Crystal; Symmetry; System; Theory; Remark; Result; observed
YSc4In3N8; C2/m; neutral N vacancy (next to 2 In, 2 Sc and 2 Y), 32-atom cell; hybrid DFT (HSE06); -; "calculated largest gap near E_F 0.329 eV; calculated HOMO-LUMO gap 0.000 eV"; -
orthorhombic Au2GaSn2(1 1 0) surface; Cmc21; film 8.1 angstroms in thickness; vdW-DF-cx; -; calculated energy gap 0.00 eV; -
orthorhombic Ti2Al(0 1 0) surface; Pnma; film 9.0 angstroms in thickness; hybrid DFT (HSE06); -; calculated energy gap 0.00 eV; -
tetragonal MoPt3; P4/mmm; Mn replacing Mo, sublattice concentration 1/9; DFT (r2SCAN); -; "a 2.751 Å; c-axis lattice parameter 8.042 Å; average bond length at the dopant site (12 nearest neighbors) 2.758 Å; relative change in volume per atom -0.055 %"; -
La2Rh3ZnSi4; P-4m2; neutral Zn vacancy, 40-atom cell; r²SCAN+SOC; -; N(E) within ~0.4 eV of E_F 0.597 states/eV per atom; -
MnSn; P6/mmm; (10-11) surface, 4.2 Å film; DFT (PBEsol); -; calculated energy gap 0.00 eV; -
ScAl2N3; P3m1; neutral Sc vacancy (site 2 of 2), 48-atom cell; HSE06+SOC; doubtful; net spin magnetization integrated over the cell 3 Bohr magnetons; -
Ti2Al3; Fmmm; -; DFT (PBEsol); -; mean atomic volume 15.8 Å3/atom; -
tetragonal MgMo4Ir5(1 0 1) surface; P4/mmm; film 11.0 angstroms in thickness; r²SCAN+rVV10; -; WF 4.37 eV; -
tetragonal Mn2Fe4Ga2C; P4/mmm; -; DFT (PBEsol); -; "stiffness matrix element C13 155.0 GPa; stiffness matrix element C33 232.0 GPa; stiffness matrix element C44 108.8 GPa; maximum atom-resolved spin moment 2.290 Bohr magnetons; ν_H 0.302"; -
trigonal SrAlSi2; P-3m1; -; MACE-MPA-0 (machine-learned potential); -; "stiffness matrix element C44 35.65 GPa; ν_H 0.286"; -
Hf2SSe3; -; sheet; TASK; -; CBM depth below vacuum 4.50 eV; -
trigonal HfMo3Se2Te6; P3m1; -; OFR2; -; N(E) within ~0.4 eV of E_F 0.250 states/eV per atom; -
trigonal SnPtSe4; P-3m1; neutral Pt vacancy, periodic cell with 48 atoms; MS1; -; calculated HOMO-LUMO gap 0.018 eV; -
orthorhombic Zr2Ir2GaAl; Amm2; -; DFT (PBEsol); doubtful: it relaxed to a cell whose proportions differ from the given one's by over 8%; N(E) within ~0.4 eV of E_F 0.627 states/eV per atom; -
Sc4RuCo; I422; (100) surface, 6.3 Å film; r²SCAN+rVV10; -; WF 2.85 eV; -
tetragonal RhCu4Al5(1 1 0) surface; P4/m; film 13.9 angstroms in thickness; HISS; -; calculated energy gap 0.00 eV; -
tetragonal Zr2Ge; I4/mmm; -; DFT (PBEsol); -; mean atomic volume 19.4 Å3/atom; -
Sr12Y6CdAg11; Amm2; -; BEEF-vdW; -; N(E) within ~0.4 eV of E_F 0.959 states/eV per atom; -
orthorhombic copper zinc germanium sulfide; -; Ir replacing Zn, sublattice concentration 1/4; PET-OMat-S (machine-learned potential); -; substitution energy E_sub 2.82 eV; -
cubic Ti3Zn2N(0 0 1) surface; P4132; film 5.1 angstroms in thickness; HISS; -; WF 3.67 eV; -
rock-salt YN; Fm-3m; F substituting for N, 1 in 16; hybrid DFT (HSE06); -; "calculated largest gap near E_F 1.096 eV; calculated HOMO-LUMO gap 0.000 eV"; undoped YN (Fm-3m): band gap = 1.5 eV
tetragonal VCo2Pt; P4/mmm; Cu replacing Co, sublattice concentration 1/16; DFT (PBEsol); -; "N(E) within ~0.4 eV of E_F 0.963 states/eV per atom; spin polarisation in the vicinity of the Fermi level -22.69 %; net spin magnetization integrated over the cell 4.438 Bohr magnetons; maximum atom-resolved spin moment 0.633 Bohr magnetons"; -
orthorhombic Hf4NiPtSi6; Fmm2; -; r²SCAN+rVV10; doubtful: it includes the strain energy of another functional's geometry; ΔH_f -0.71 eV/atom; -
monoclinic FePd2Ni6; C2/m; -; hybrid DFT (HSE06); -; total magnetic moment per atom 1.01 μB per atom; -
monoclinic IrPdSi2(0 1 0) surface; P21/m; film 8.8 angstroms in thickness; DFT (r2SCAN); -; WF 4.83 eV; -
monoclinic NaBiZr2O6; C2/m; neutral O vacancy (3-fold site), 30-atom supercell, referenced to the pure elements; DFT (PBEsol); -; E_form 4.49 eV; -
trigonal In3AlGa2Sb6; P31m; -; DFT (PBEsol); -; calculated energy gap 0.00 eV; -
InSb2Se; -; two-dimensional crystal; TM; -; N(E) within ~0.4 eV of E_F 0.420 states/eV per atom; -
monoclinic Pb4Hf3TiO12; Pm; Al replacing Pb (site 3 of 3), sublattice concentration 1/8; DFT (r2SCAN); -; "net spin magnetization integrated over the cell 1 Bohr magnetons; maximum atom-resolved spin moment 0.132 Bohr magnetons"; -
rhombohedral MgCdZn2O4; R3m; Bi replacing Cd, sublattice concentration 1/4; hybrid DFT (HSE06); doubtful: the moment doesn't fit the electron count, so bands are partly filled on this k-mesh; "calculated largest gap near E_F 2.254 eV; calculated HOMO-LUMO gap 0.000 eV; net spin magnetization integrated over the cell 0.750 Bohr magnetons; maximum atom-resolved spin moment 0.085 Bohr magnetons"; -
hexagonal Zr4GaPN2; P-6m2; -; PET-OMat-S (machine-learned potential); -; ΔH_f -1.35 eV/atom; -